Computed values

2H-gallium(II) sulfide, 2D sheet, 4-layer by PBEsol+D3 → CBM effective mass 0.47 mₑ